Ti<sub>3</sub>Mo (Fm-3m, no. 225) by PET-OMat-S (machine-learned potential) → formation enthalpy 0.00 eV atom⁻¹
LaAuSi (P-6m2, no. 187) by r2SCAN → formation enthalpy -0.94 eV atom⁻¹
NbRhP (Pnma, no. 62) by PBEsol → formation enthalpy -1.00 eV atom⁻¹
NaGaCl<sub>4</sub> (P2<sub>1</sub>2<sub>1</sub>2<sub>1</sub>, no. 19) by HSE06 (remark: doubtful: it includes the strain energy of another functional's geometry) → formation enthalpy -1.53 eV atom⁻¹
La<sub>2</sub>ZnCd<sub>2</sub>Ga<sub>2</sub> (Cm, no. 8) by SevenNet-0 (machine-learned potential) → formation enthalpy -0.47 eV atom⁻¹
Ba<sub>2</sub>Sr<sub>2</sub>TiCoO<sub>8</sub> (Amm2, no. 38) by PBEsol → formation enthalpy -2.63 eV atom⁻¹
La3NiIr2Zn3 (P-62m) by WC (remark: doubtful: it includes the strain energy of another functional's geometry) → formation enthalpy -0.51 eV atom⁻¹
AuAg (P-6m2) by r2SCAN+rVV10 (remark: doubtful: it includes the strain energy of another functional's geometry) → formation enthalpy -0.05 eV atom⁻¹; vs measured: Ag0.5Au0.5 (alloy, Fm-3m): formation enthalpy -0.95 kcal/mol (solid solution)
Ba<sub>3</sub>Ag<sub>2</sub>Au<sub>2</sub>In<sub>2</sub> (Cm, no. 8) by r2SCAN → formation enthalpy -0.54 eV atom⁻¹
ScGeTe<sub>4</sub> (Cmc2<sub>1</sub>, no. 36) by rev-vdW-DF2 → formation enthalpy -0.51 eV atom⁻¹
CoNiCuAl (F-43m, no. 216) by PBEsol → formation enthalpy -0.25 eV atom⁻¹
Ga3AlPSb3 (P3m1) by BEEF-vdW (remark: doubtful: it includes the strain energy of another functional's geometry) → formation enthalpy -0.18 eV atom⁻¹